{"formula": "LaYFe₂Ge₂Si₄", "sg": "Amm2", "xc": "GAM", "average volume per atom [Å^3/atom]": 15.8}
{"formula": "YCoAl₅", "sg": "P4/mmm", "xc": "MACE-MPA-0 (machine-learned potential)", "remark": "without LO-TO splitting", "highest phonon wavenumber at q = 0 (without LO–TO splitting) [cm⁻¹]": 368}
{"formula": "ZrNi₄Sn", "sg": "F4̄3m", "xc": "r2SCAN", "electronic density of states near the Fermi level (within about 0.2 eV) [states/eV per atom]": 0.888, "direction-averaged Drude plasma frequency [eV]": 2.326, "orientationally averaged ρλ figure of merit [10⁻¹⁶ Ω m²]": 16.66}
{"formula": "CsKCa2Sb2", "sg": "P4mm", "xc": "PBEsol", "mean high-frequency relative permittivity": 6.388, "n∞ (orientational average)": 2.527}
{"formula": "CdInGaSe₂Te₂", "sg": "C2", "case": "[001] axis strained uniaxially by -1.2%", "xc": "r²SCAN+SOC", "average volume per atom [Å^3/atom]": 31.4}
{"formula": "Mg₃TiRh₄", "sg": "P4/mmm", "xc": "MACE-MPA-0 (machine-learned potential)", "incompressibility [GPa]": 134}
{"formula": "LaSc₂Ga₂N₅", "sg": "R3̄m", "xc": "r2SCAN", "ρ [g/cc]": 6.178, "mean NN distance [Å]": 2.243, "lattice constant a [Å]": 3.239, "c-axis lattice parameter [Å]": 38.91, "average nearest-neighbor distance at the 6-coordinate La site [Å]": 2.478}
{"formula": "W2Ni", "sg": "Cmmm", "xc": "r2SCAN", "average volume per atom [Å^3/atom]": 14.1}